Simulation summary

Task: estimate the DFT (LDA) result for SnGeSi₂O₈ in P2/m, no. 10.
Answer: hole conductivity effective mass (directional harmonic mean) 1.303 m0

Task: estimate the DFT (PBEsol) result for CdHgZn₂TeSe₃ in Cm, no. 8 (remark: doubtful: the gap is so narrow that the bands may be inverted).
Answer: hole conductivity effective mass (directional harmonic mean) 0.078 m0

Q: What does DFT (r2SCAN) give for In₃Al₂NP₄ in Imm2, no. 44?
A: The hole conductivity effective mass (directional harmonic mean) is 0.407 m0.

Task: estimate the DFT (PBEsol) result for K₂PtP₂ in Cmcm, no. 63 (remark: doubtful).
Answer: hole conductivity effective mass (directional harmonic mean) 0.402 m0

Task: estimate the WC result for Ba₃S₂Te in P3̄m1, no. 164.
Answer: hole conductivity effective mass (directional harmonic mean) 0.577 m0

Q: What does PBEsol+D3(BJ) give for CsRb₄F₅ in C2/m, no. 12 (remark: doubtful)?
A: The hole conductivity effective mass (directional harmonic mean) is 3.073 m0.

Task: estimate the DFT (PBEsol) result for Mg₂CdZnTe₄ in P4̄2m, no. 111.
Answer: hole conductivity effective mass (directional harmonic mean) 0.281 m0, Voigt–Reuss–Hill shear modulus 14.50 GPa, Hill-averaged Young's modulus 38.87 GPa, second-order elastic constant C11 52.39 GPa and second-order elastic constant C12 34.98 GPa

Q: What does DFT (r2SCAN) give for AuCoS₂ in R3̄m, no. 166?
A: The hole conductivity effective mass (directional harmonic mean) is 0.790 m0, the Voigt–Reuss–Hill shear modulus is 48.54 GPa, the Hill-averaged Young's modulus is 127.9 GPa, the second-order elastic constant C11 is 173.3 GPa and the second-order elastic constant C12 is 56.48 GPa.

Task: estimate the DFT (r2SCAN) result for Rb₂LiIrI₆ in P3̄m1, no. 164 (remark: doubtful).
Answer: hole conductivity effective mass (directional harmonic mean) 2.054 m0

Q: What does DFT (r2SCAN) give for K₂FCl in R3̄m, no. 166 (remark: doubtful)?
A: The hole conductivity effective mass (directional harmonic mean) is 2.093 m0.

Q: What does DFT (r2SCAN) give for Sr₂ZnPBi in P2₁/m, no. 11?
A: The hole conductivity effective mass (directional harmonic mean) is 0.122 m0.

Task: estimate the DFT (r2SCAN) result for GaAl₄N₅ in I4̄, no. 82 (remark: doubtful).
Answer: hole conductivity effective mass (directional harmonic mean) 0.645 m0

Task: estimate the DFT (r2SCAN) result for NaLiTa₂S₄ in P3̄m1, no. 164.
Answer: hole conductivity effective mass (directional harmonic mean) 0.574 m0

Q: What does EV93 give for Rb₂ZnO₂ in I4/mmm, no. 139?
A: The hole conductivity effective mass (directional harmonic mean) is 2.560 m0.

Q: What does DFT (LDA) give for Hf2PbGeO8 in Cmmm?
A: The hole conductivity effective mass (directional harmonic mean) is 1.870 m0.

Q: What does TPSS give for K2BaMoWO8 in R3m (remark: doubtful)?
A: The hole conductivity effective mass (directional harmonic mean) is 4.626 m0.